HISS run on GaMgPd₂ [P4/mmm] (remark: doubtful: it relaxed to a cell whose proportions differ from the given one's by over 8%) finished: calculated band gap = 0.00 eV
PBE0-1/3 run on AgAs₂Ba₂Li [P6̄m2], on the lattice of LiBa2AgP2 finished: calculated band gap = 2.03 eV